Computed values

the study of adsorption in HSE06+D4 (starting from r2SCAN's structures) predicts that the (111) surface of L12 TiAl3 in Pm-3m has a hydrogen adsorption energy E_ads at the HSE06-D4 level of -0.29 eV, a nitrogen adsorption energy E_ads at the HSE06-D4 level of -1.28 eV and a ΔE_H* − ΔE_N* at the HSE06-D4 level of 0.99 eV. the study of adsorption in HSE06+D4 (starting from r2SCAN's structures) gives the (001) surface of MgTi4C2N3 in Immm a hydrogen adsorption energy E_ads at the HSE06-D4 level of -0.32 eV, a chlorine adsorption energy E_ads at the HSE06-D4 level of -1.13 eV and a ΔE_H* − ΔE_Cl* at the HSE06-D4 level of 0.80 eV. the study of adsorption in HSE06+D4 (starting from r2SCAN's structures) gives the (001) surface of Zr32BC24N7 in Pmmm a hydrogen adsorption energy E_ads at the HSE06-D4 level of -0.78 eV, a nitrogen adsorption energy E_ads at the HSE06-D4 level of -1.25 eV and a ΔE_H* − ΔE_N* at the HSE06-D4 level of 0.47 eV. the study of adsorption in HSE06+D4 (starting from r2SCAN's structures) gives the (010) surface of Y17Fe6SbO36 in P1 (slab: large) a hydrogen adsorption energy E_ads at the HSE06-D4 level of -0.84 eV. the study of adsorption in HSE06+D4 (starting from r2SCAN+rVV10's structures) gives the (100) surface of YBiS3 in Pnma (slab: large) (remark: at this coverage) a hydrogen adsorption energy E_ads at the HSE06-D4 level of 1.02 eV. the study of adsorption in HSE06+D4 (starting from r2SCAN's structures) predicts that the (101) surface of ordered Mg0.8Cd0.2O in C2/m has a hydrogen adsorption energy E_ads at the HSE06-D4 level of 0.59 eV. the study of adsorption in HSE06+D4 (starting from r2SCAN's structures) predicts that the (001) surface of Ta2Ru8Ga7Ge in Amm2 (remark: on one of two sides that nearly tie) has a hydrogen adsorption energy E_ads at the HSE06-D4 level of -0.57 eV, a CO adsorption energy (HSE06+D4) of -0.40 eV and a ΔΔE_ads(H − CO) with the D4-corrected HSE06 hybrid functional of -0.17 eV. the study of adsorption in HSE06+D4 (starting from r2SCAN's structures) gives the (010) surface of ordered Ga1.5Al0.5TaSbO8 in P1 a hydrogen adsorption energy E_ads at the HSE06-D4 level of -0.60 eV. the study of adsorption in HSE06+D4 (starting from r2SCAN's structures) predicts that the (0001) surface of LiZrTiTaC2S2 in R-3m has a hydrogen adsorption energy E_ads at the HSE06-D4 level of 0.76 eV. the study of adsorption in HSE06+D4 (starting from r2SCAN's structures) gives the (11-2) surface of Co3AlSi5 in C2/c a hydrogen adsorption energy E_ads at the HSE06-D4 level of -0.49 eV. the study of adsorption in HSE06+D4 (starting from r2SCAN's structures) predicts that the (0001) surface of Ni3In2Ge in P6/mmm has a hydrogen adsorption energy E_ads at the HSE06-D4 level of -0.84 eV, a sulfur adsorption energy E_ads at the HSE06-D4 level of -1.68 eV and a ΔE_H* − ΔE_S* at the HSE06-D4 level of 0.83 eV. the study of adsorption in HSE06+D4 (starting from r2SCAN's structures) predicts that the (101) surface of Ni5CuGe2 in I4/mmm (slab: large) (remark: on one of two sides that nearly tie) has a hydrogen adsorption energy E_ads at the HSE06-D4 level of -1.02 eV, a CH3 adsorption energy (HSE06+D4) of -0.05 eV and a ΔΔE_ads(H − CH3) with the D4-corrected HSE06 hybrid functional of -0.97 eV. the study of adsorption in HSE06+D4 (starting from r2SCAN's structures) gives the (010) surface of LiAgGa2O4 in Pc (slab: large) (remark: at this coverage) a hydrogen adsorption energy E_ads at the HSE06-D4 level of -0.35 eV. the study of adsorption in HSE06+D4 (starting from r2SCAN's structures) gives the (0001) surface of Ni9GeIr4Te25 in P3 a hydrogen adsorption energy E_ads at the HSE06-D4 level of -0.28 eV, a sulfur adsorption energy E_ads at the HSE06-D4 level of -0.59 eV and a ΔE_H* − ΔE_S* at the HSE06-D4 level of 0.31 eV. the study of adsorption in HSE06+D4 (starting from r2SCAN's structures) gives the (010) surface of LiCu3ZnSi2S7 in Cc (slab: large) (remark: at this coverage) a hydrogen adsorption energy E_ads at the HSE06-D4 level of -0.12 eV.